{"formula": "[Co(H2O)6]²⁺ + C7H5O2⁻ = [Co(C7H5O2)(H2O)5]⁺ + H2O (aqueous)", "case": "ligand, in any protonation state: benzoate", "xc": "r²SCAN-D4/SMD//B3LYP-D4 with 12 explicit outer waters", "remark": "the same calculation in ωB97M-V/SMD missed its lab check; the method's mean absolute error on like measurements is 2.9 log units", "log stability constant (log₁₀ K) at 25 °C": 5.3}
{"formula": "aqueous equilibrium [La(C3H2O4)(H2O)8]⁺ + C3H2O4²⁻ ⇌ [La(C3H2O4)2(H2O)7]⁻ + H2O", "case": "ligand, in any protonation state: malonate", "xc": "r²SCAN-D4/SMD//B3LYP-D4 with 12 explicit outer waters", "remark": "the same calculation in ωB97M-V/SMD missed its lab check; the method's mean absolute error on like measurements is 2.9 log units", "log stability constant (log₁₀ K) at 25 °C": 0.7}
{"formula": "reaction [Ni(C2H8N2)2(H2O)2]²⁺ + C2H8N2 ⇌ [Ni(C2H8N2)3]²⁺ + 2 H2O in aqueous solution", "case": "ligand, in any protonation state: ethylenediamine", "xc": "r²SCAN-D4/SMD//B3LYP-D4 with no outer waters", "remark": "the same calculation in ωB97M-V/SMD missed its lab check; the method's mean absolute error on like measurements is 10.1 log units", "log stability constant (log₁₀ K) at 25 °C": 9.3}
{"formula": "reaction [Ga(NO3)2(H2O)4]⁺ + NO3⁻ ⇌ [Ga(NO3)3(H2O)3] + H2O in water", "case": "ligand, in any protonation state: nitrate", "xc": "ωB97M-V/SMD//B3LYP-D4 with no outer waters", "remark": "this method missed its lab check; the method's mean absolute error on like measurements is 9.3 log units", "log stability constant (log₁₀ K) at 25 °C": 1.4, "ΔrG⦵(25 °C) [kJ mol⁻¹]": -8.2}
{"formula": "the aqueous equilibrium [Mn(H2O)6]³⁺ + H2PO4⁻ ⇌ [Mn(H2PO4)(H2O)5]²⁺ + H2O", "case": "ligand, in any protonation state: phosphate", "xc": "PBE0-D3(BJ)/SMD//B3LYP-D4 with no outer waters", "remark": "the same calculation in ωB97M-V/SMD missed its lab check; the method's mean absolute error on like measurements is 10.0 log units", "log stability constant (log₁₀ K) at 25 °C": 16.3}
{"formula": "conversion of [Ca(H2O)9]²⁺ to dissolved [Ca(SO4)(H2O)7] in water with uptake of one SO4²⁻ and loss of 2 H2O", "case": "ligand, in any protonation state: sulfate", "xc": "ωB97M-V/SMD//B3LYP-D4 with no outer waters", "remark": "this method missed its lab check; the method's mean absolute error on like measurements is 9.3 log units", "log stability constant (log₁₀ K) at 25 °C": 9.7, "ΔrG⦵(25 °C) [kJ mol⁻¹]": -55.2}
{"formula": "complexation equilibrium [Ce(C2H3O2)2(H2O)6]⁺ + C2H3O2⁻ ⇄ [Ce(C2H3O2)3(H2O)4] + 2 H2O in water", "case": "ligand, in any protonation state: acetate", "xc": "ωB97M-V/SMD//B3LYP-D4 with no outer waters", "remark": "this method missed its lab check; the method's mean absolute error on like measurements is 9.3 log units", "log stability constant (log₁₀ K) at 25 °C": 5.1, "ΔrG⦵(25 °C) [kJ mol⁻¹]": -28.8}
{"formula": "aqueous complexation reaction [Fe(C3H4N2)(H2O)5]2+ + C3H4N2 = [Fe(C3H4N2)2(H2O)4]2+ + H2O", "case": "ligand, in any protonation state: pyrazole", "xc": "r²SCAN-D4/SMD//B3LYP-D4 with 12 explicit outer waters", "remark": "the same calculation in ωB97M-V/SMD missed its lab check; the method's mean absolute error on like measurements is 2.9 log units", "log stability constant (log₁₀ K) at 25 °C": -0.2}
{"formula": "[V(H2O)6]³⁺(aq) + C4H4O6²⁻(aq) ⇌ [V(C4H4O6)(H2O)4]⁺(aq) + 2 H2O", "case": "ligand, in any protonation state: L-tartrate", "xc": "ωB97M-V/SMD//B3LYP-D4 with 12 explicit outer waters", "remark": "this method missed its lab check; the method's mean absolute error on like measurements is 2.5 log units", "log stability constant (log₁₀ K) at 25 °C": 5.5, "ΔrG⦵(25 °C) [kJ mol⁻¹]": -31.4}
{"formula": "conversion of [Cu(H2O)6]²⁺ to dissolved [Cu(C4H5NO4)(H2O)2] in water with uptake of one C4H5NO4²⁻ and loss of 4 H2O", "case": "ligand, in any protonation state: L-aspartate", "xc": "ωB97M-V/SMD//B3LYP-D4 with no outer waters", "remark": "this method missed its lab check; the method's mean absolute error on like measurements is 9.3 log units", "log stability constant (log₁₀ K) at 25 °C": 21.5, "ΔrG⦵(25 °C) [kJ mol⁻¹]": -123.0}
{"formula": "C3H4N2 binding to [Co(C3H4N2)(H2O)5]³⁺ in water (giving [Co(C3H4N2)2(H2O)4]³⁺ + H2O)", "case": "ligand, in any protonation state: imidazole", "xc": "PBE0-D3(BJ)/SMD//B3LYP-D4 with 12 explicit outer waters", "remark": "the same calculation in ωB97M-V/SMD missed its lab check; the method's mean absolute error on like measurements is 3.3 log units; a species may have a lower form", "log stability constant (log₁₀ K) at 25 °C": 3.0}
{"formula": "reaction [Cu(C3H4N2)2(H2O)4]²⁺ + C3H4N2 ⇌ [Cu(C3H4N2)3(H2O)2]²⁺ + 2 H2O in aqueous solution", "case": "ligand, in any protonation state: imidazole", "xc": "ωB97M-V/C-PCM//B3LYP-D4 with no outer waters", "remark": "the same calculation in ωB97M-V/SMD missed its lab check", "log stability constant (log₁₀ K) at 25 °C": 6.6}
{"formula": "reaction [In(H2O)6]³⁺ + C3H6NO2⁻ ⇌ [In(C3H7NO2)(OH)(H2O)4]²⁺ + H2O in aqueous solution", "case": "ligand, in any protonation state: L-alaninate", "xc": "ωB97M-V/C-PCM//B3LYP-D4 with no outer waters", "remark": "the same calculation in ωB97M-V/SMD missed its lab check", "log stability constant (log₁₀ K) at 25 °C": 30.7}
{"formula": "[Mn(H2O)6]³⁺(aq) + C2O4²⁻(aq) ⇌ [Mn(C2O4)(H2O)4]⁺(aq) + 2 H2O", "case": "ligand, in any protonation state: oxalate", "xc": "ωB97M-V/SMD//B3LYP-D4 with 12 explicit outer waters", "remark": "this method missed its lab check; the method's mean absolute error on like measurements is 2.5 log units", "log stability constant (log₁₀ K) at 25 °C": 13.8, "ΔrG⦵(25 °C) [kJ mol⁻¹]": -78.5}
{"formula": "the aqueous equilibrium [Ce(H2O)8]³⁺ + C2H6O7P2²⁻ ⇌ [Ce(C2H6O7P2)(H2O)6]⁺ + 2 H2O", "case": "ligand, in any protonation state: 1-hydroxyethane-1,1-diphosphonate", "xc": "r²SCAN-D4/SMD//B3LYP-D4 with no outer waters", "remark": "the same calculation in ωB97M-V/SMD missed its lab check; the method's mean absolute error on like measurements is 10.1 log units; Ce's f orbital was held fixed, which can move it by several kJ/mol", "log stability constant (log₁₀ K) at 25 °C": 15.3}
{"formula": "reaction [Ce(H2O)8]³⁺ + C3H5O3⁻ ⇌ [Ce(C3H5O3)(H2O)7]²⁺ + H2O in aqueous solution", "case": "ligand, in any protonation state: L-lactate", "xc": "PBE0-D3(BJ)/SMD//B3LYP-D4 with no outer waters", "remark": "the same calculation in ωB97M-V/SMD missed its lab check; the method's mean absolute error on like measurements is 10.0 log units", "log stability constant (log₁₀ K) at 25 °C": 6.1}